DFT results

| Crystal | System | Functional | Remark | Result |
|---|---|---|---|---|
| GaAs(110) (clean surface) | surface Ga atom (bonded to 2 As, and to O of the adsorbate; 0.5 Å below the adsorbate-free surface's top heavy atom) beside reacted H2O2 (split into H2O (on Ga) and O (on As and Ga)), coverage 0.74 × 10¹⁴ cm⁻² | HSE06 ΔSCF on r2SCAN+rVV10 geometries | its lab check passed, but had no case like this; other products may be lower | Ga 2p3/2 chemical shift referenced to the substrate's own Ga 2p3/2 line 0.52 eV |
| GaN(10-10) (clean surface) | surface Ga atom (bonded to 3 N, and to O of the adsorbate; level with the adsorbate-free surface's top heavy atom) beside intact adsorbed HCOOH, coverage 1.01 × 10¹⁴ cm⁻² | PBEsol ΔSCF on r2SCAN+rVV10 geometries | its lab check passed, but had no case like this; at best metastable, as a reacted form is lower | Ga 2p3/2 chemical shift referenced to the substrate's own Ga 2p3/2 line 0.34 eV |
| bare β-Ga2O3(010) | surface Ga atom (bonded to 3 O, and to N of the adsorbate; 0.3 Å below the adsorbate-free surface's top heavy atom) beside reacted SiH(NMe2)3 (split into C4H12N2Si (on Ga and O), H (on Ga) and C2H6N (on Ga)), coverage 0.73 per nm² | HSE06 ΔSCF on r2SCAN+rVV10 geometries | its lab check passed, but had no case like this; the surface is metastable, as it has a lower form; other products may be lower | Ga 2p3/2 chemical shift referenced to the substrate's own Ga 2p3/2 line 0.07 eV |
| In0.5Ga0.5As(110) (clean surface) | surface Ga atom (bonded to 2 As, and to O of the adsorbate; 0.8 Å below the adsorbate-free surface's top heavy atom) beside adsorbed atomic O, coverage 0.69 × 10¹⁴ cm⁻² | r2SCAN ΔSCF on r2SCAN+rVV10 geometries | its lab check passed, but had no case like this; the alloy is an ordered stand-in; a bond of the surface opens | Ga 2p3/2 chemical shift referenced to the substrate's own Ga 2p3/2 line 0.28 eV; initial-state term of ΔEB(Ga 2p3/2) relative to the substrate line -0.10 eV; core-hole screening contribution to the Ga 2p3/2 BE shift relative to the substrate signal 0.38 eV |